monoclinic Li3Pd12CuB2 (Cm, monoclinic); DFT (r2SCAN); net magnetic moment μ: 0.0 μB/atom
Mn$_3$Si$_2$O$_{10}$ (Pnnm, orthorhombic); r²SCAN+U; net magnetic moment μ: 0.2 μB/atom
Zn$_3$O$_2$S (P3, trigonal); r²SCAN+rVV10; net magnetic moment μ: 0.0 μB/atom
Si3PCl (Pca21); r²SCAN+rVV10; net magnetic moment μ: 0.0 μB/atom
TlBiO$_4$ (I4$_1$md, tetragonal); DFT (r2SCAN); net magnetic moment μ: 0.0 μB/atom
CoMnF$_6$ (C2/c, monoclinic); r²SCAN+U; net magnetic moment μ: 0.0 μB/atom
SmAlSF$_4$ (P6$_3$/mmc, hexagonal); r²SCAN+rVV10 (remark: 4f moments left out); net magnetic moment μ: 0.0 μB/atom
ZnMoO3 (C2/c); r²SCAN+U (remark: the magnetic order is undecided); net magnetic moment μ: 0.4 μB/atom
CaCu$_2$O$_2$ (I4$_1$/amd, tetragonal); r²SCAN+U+rVV10; net magnetic moment μ: 0.0 μB/atom
Fe$_4$W$_2$O$_9$ (C2, monoclinic); r²SCAN+U (remark: the magnetic order is undecided); net magnetic moment μ: 0.0 μB/atom
WMo2N6 (I41/amd); DFT (r2SCAN); net magnetic moment μ: 0.0 μB/atom
BaLa$_2$MnO$_6$ (Cm, monoclinic); r²SCAN+U (remark: the magnetic order is undecided); net magnetic moment μ: 0.3 μB/atom